DFT results

According to r²SCAN+rVV10, Cs2TeSe2(100) surface (space group Cmc2_1) has a surface energy γ of 0.3 J/m2.
At the r²SCAN level, LiGa2Al(211) surface (space group P4/mmm) shows a surface energy γ of 0.8 J/m2.
At the r²SCAN+rVV10 level, Ag3Au3Nb2Te8(0001) surface (space group R3m) (remark: may be polar) shows a surface energy γ of 0.6 J/m2.
According to r²SCAN+rVV10, Mg3Si2Te6(01-12) surface (space group R-3) has a surface energy γ of 0.4 J/m2.
At the r²SCAN level, PdZnAs(331) surface (space group F-43m) shows a surface energy γ of 0.8 J/m2.
At the r²SCAN level, LaNb7O19(01-11) surface (space group P321) shows a surface energy γ of 1.1 J/m2.
At the r²SCAN+U level, the (0001) surface of MgMnTi2O6 (space group R3) shows a surface energy γ of 1.1 J/m2.
At the r²SCAN+rVV10 level, Pb2Se5(201) surface (space group C2) shows a surface energy γ of 0.3 J/m2.
At the r²SCAN level, ZnCoMn5N7(10-1) surface (space group Cm) shows a surface energy γ of 1.1 J/m2.
At the r²SCAN+rVV10 level, PdO2(110) surface (space group Pnnm) shows a surface energy γ of 1.5 J/m2.
According to r²SCAN, ScHfN2(001) surface (space group P4/nmm) has a surface energy γ of 1.5 J/m2.
According to r²SCAN+rVV10, Mo3Te2Se4(201) surface (space group Cm) (remark: may be polar) has a surface energy γ of 0.7 J/m2.
At the r²SCAN level, LiMg2InSb4(011) surface (space group Pc) shows a surface energy γ of 0.5 J/m2.
At the r²SCAN level, the (10-10) surface of Mo2CrB6P12 (space group P-62m) (no spin) (remark: may be polar) shows a surface energy γ of 1.9 J/m2.
At the r²SCAN+rVV10 level, CsK8Br(105) surface (space group I4/mmm) (remark: perhaps lowered by a distortion) shows a surface energy γ of 0.1 J/m2.
At the r²SCAN level, RbBiMo2O8(0001) surface (space group P-3m1) (remark: may be polar) shows a surface energy γ of 0.6 J/m2.
According to r²SCAN+rVV10, PtTe(0001) surface (space group R-3m) has a surface energy γ of 0.3 J/m2.
According to r²SCAN, ordered Na2Ga0.5Al0.5TaO5(010) surface (space group Pmc2_1) has a surface energy γ of 1.1 J/m2.
According to r²SCAN, Na4F(10-14) surface (space group R-3m) has a surface energy γ of 0.2 J/m2.
At the r²SCAN level, Ra2TiSnO6(221) surface (space group Fm-3m) shows a surface energy γ of 1.5 J/m2.
At the r²SCAN level, Ru4AlSi3(001) surface (space group P4/mmm) shows a surface energy γ of 2.2 J/m2.
According to r²SCAN+rVV10, the (210) surface of Tl2SiTe4 (space group P21/c) has a surface energy γ of 0.2 J/m2.
At the r²SCAN level, the (0001) surface of K2YHf2O2N3 (space group R-3m) (remark: may be polar) shows a surface energy γ of 0.8 J/m2.
At the r²SCAN level, the (110) surface of ScCo2In (space group Fm-3m) shows a surface energy γ of 1.7 J/m2.